First-principles data

Q: What does DFT-PBEsol give for ZrV3Co4Ge4 (Pm)?
A: The energy of formation is -0.46 eV per atom.

Q: What does DFT-r2SCAN give for In6N4PAs (P3m1) (+2% biaxial strain in the (0001) plane, other dimensions held)?
A: The mean distance to the nearest neighbour is 2.254 Å, the shortest distance from P to its first shell of neighbours is 2.461 Å and the longest distance from P to its first shell of neighbours is 2.597 Å.

Q: What does mBEEF give for rhombohedral RaMoF6 (R-3m, No. 166) (+1% isotropic strain within the (11-20) plane)?
A: The net moment is 0.25 μB per atom.

Q: What does DFT-PBEsol give for hexagonal FeCuSi (P63/mmc, No. 194) (remark: not the ground state)?
A: The volume is 11.1 Å³ per atom.

Q: What does SCC-DFTB (tight binding) give for 4H hexagonal metallic silver (uniaxial strain ∥ [0001]: -2%)?
A: The density of states within about 0.2 eV of the Fermi level is 0.345 states/eV per atom and the mean Fermi velocity is 11.41 10⁵ m/s.

Q: What does TASK give for rhombohedral CdAl4Sb4Se (R3m, No. 160) (+2.4% strain along the [11-20] axis, no transverse cell relaxation)?
A: The computed smallest direct gap is 1.840 eV.

Task: estimate the DFT-HSE06 result for tetragonal CaZrNb2O8 (I-4m2, No. 119) (applied [110]–[001] shear of +4.5%).
Answer: mean distance to the nearest neighbour 1.894 Å, shortest distance from Zr to its first shell of neighbours 2.157 Å and longest distance from Zr to its first shell of neighbours 2.506 Å

Q: What does rVV10 give for MnTaSe3 (P21/m) (at 4 GPa)?
A: The net moment is 0.00 μB per atom.

Q: What does DFT-HSE06 give for monoclinic Sr2BiSbO4BrCl (Pm, No. 6)?
A: The shortest distance from Cl to its first shell of neighbours is 3.015 Å and the longest distance from Cl to its first shell of neighbours is 3.091 Å.

Task: estimate the PBEsol+DMFT result for orthorhombic Zr4TiTaN6 (Amm2, No. 38) (-2% isotropic strain within the (100) plane).
Answer: largest lasting moment of a d shell in the paramagnet 0.073 μB, largest instantaneous moment of a d shell 1.407 μB and mass enhancement of the quasiparticles 1.031

Q: What does SevenNet-0 (machine-learned potential) give for orthorhombic Rb2PdPtO4 (Amm2, No. 38) (+1.2% isotropic strain within the (100) plane)?
A: The energy relative to the unstrained cell is 1.086 meV/atom and the mean in-plane stress, positive in tension is 0.609 GPa.

Q: What does HSE06+D3 give for monoclinic C7H6N2 (P21, No. 4) (at a pressure of 2 GPa)?
A: The lattice constant a is 7.063 Å, the lattice constant b is 5.538 Å, the lattice constant c is 7.367 Å, the density is 1.542 g/cm³, the mean distance to the nearest neighbour is 1.128 Å and the shortest distance from N to its first shell of neighbours is 1.028 Å.